1. rock-salt NTi (Fm-3m, No. 225): DFT (PBE) density of states within about 0.2 eV of the Fermi energy 0.408 states/eV per atom, avg. Fermi velocity vF 7.234 10⁵ m/s
2. Ge5C (I-4m2), (100) surface, 7.5 Å film, hydrogen-capped: DFT (PBE) (remark: doubtful) density of states within about 0.2 eV of the Fermi energy 0.028 states/eV per atom
3. W, slab model of the (111) surface, thickness ≈ 7 Å: optB86b-vdW density of states within about 0.2 eV of the Fermi energy 0.953 states/eV per atom
4. lanthanum carbide (LaC2), slab model of the (001) surface, about 13 Å thick, with germanium in place of the outermost carbon: DFT (PBE) density of states within about 0.2 eV of the Fermi energy 0.377 states/eV per atom